{"formula": "indium(III) phosphide", "sg": "P4_2/mnm", "case": "(001) facet, film thickness 18.7 Å", "xc": "DFT-r2SCAN", "ionization potential [eV]": 5.3, "observed": "InP (phase not stated): ionisation energy = 5.69 eV (photothreshold)"}